Calculated properties

Within r²SCAN, Ta$_{2}$Co deposited on 3C-SiC(100) is found to have an interface energy of 1.92 J/m².
hexagonal LaZn$_{5}$(10-10) on a chalcopyrite MgGeP$_{2}$(110) substrate was studied in r²SCAN+rVV10 (remark: this method failed a lab check: work of separation), where its work of separation equals 2.01 J/m².
Within r²SCAN+rVV10, tetragonal SrHBr(001) on a tetragonal NaMgAs(001) substrate is found to have a work of separation of 0.35 J/m², a shortest distance across of 2.77 Å and an interface dipole of 0.81 eV.
Within r²SCAN+rVV10 with HSE06 band edges, the tetragonal CuAl$_{2}$(211)/monoclinic ScAl$_{3}$N$_{4}$(010) [wurtzite (11-20)] contact (remark: this method failed a lab check: a barrier's change between two metals on one substrate) is found to have an electron barrier of 2.04 eV and a hole barrier of 3.00 eV.
cubic CoSi(100) on a hexagonal BaAg$_{5}$(10-10) substrate was studied in r²SCAN+rVV10, where its work of separation equals 1.90 J/m², its shortest distance across equals 2.47 Å and its contact potential equals 0.42 eV.
Within r²SCAN+rVV10, rhombohedral Ti$_{5}$Al$_{2}$C$_{3}$(0001) on a TiO$_{2}$(101) [P4$_{2}$/mnm] substrate is found to have a shortest distance across of 1.93 Å and an interface dipole of 0.18 eV.
Within r²SCAN, B in place of Ge or Si at the interface of SiO2 on Si0.5Ge0.5(001) (0.81×10¹⁴ per cm²) (remark: includes band bending; an idealized interface; this method failed its lab check) is found to have a potential step from the dopant (rise of SiO2's bands against Si0.5Ge0.5's) of 0.39 eV.
the Ni(100)/Bi$_{2}$Se$_{3}$ monolayer junction was studied in r²SCAN+rVV10 (remark: the sheet didn't stay whole), where its unrelaxed work of separation equals 4.426 J/m², its spacing equals 1.564 Å, its work function of the contact equals 5.024 eV and its change of vacuum level on adding the sheet equals -0.078 eV.
V2Ga5 on ZnO(0001) was studied in r²SCAN, where its interface energy equals 0.47 J/m².
an orthorhombic Y$_{3}$TaO$_{7}$(010)/tetragonal WO$_{3}$(001) junction was studied in r²SCAN+rVV10 with HSE06 band edges, where its valence offset (film less substrate) equals 0.84 eV and its conduction offset (film less substrate) equals 4.25 eV.
amorphous SiO2/largely crystalline HfO2 with an oxide layer of 50% Pa and 50% Ti, at 3.6×10¹⁴ cations/cm² was studied in r²SCAN (remark: a learned potential made the glass; this method failed its lab check), where its threshold shift equals -0.113 V, its added thickness equals 1.477 Å and its energy per cation from its crystalline oxide equals 0.166 eV.
Within r²SCAN with hybrid band edges, the interface between a-Mg$_{0.8}$Al$_{0.2}$O$_{1.1}$ and SiGe$_{3}$ (remark: a learned potential made the glass; this method failed its lab check) is found to have an electron barrier of 1.978 eV and a hole barrier of 3.273 eV.